Task: estimate the RPBE + transition-state theory with a kT/h prefactor result for a regular Si-O bond near the interface of HfO2/SiO2 on Si(001) (1.7 Å into the amorphous SiO2 from interface 1, the upper (001) face of Si against SiO2, total charge 0, reaction: among the atoms of Si-O + H2O, a step that breaks Hf-O and O-H and forms O-H and Si-O) (remark: one path at one site in one model; a more direct path may be much lower; not checked against measurements).
Answer: log10 of the zero-point-corrected forward rate per second (at 125 °C) -21.5, log10 of the zero-point-corrected forward rate per second (at 400 °C) -7.2, log10 of the zero-point-corrected reverse rate per second (at 125 °C) 7.7 and log10 of the zero-point-corrected reverse rate per second (at 400 °C) 10.1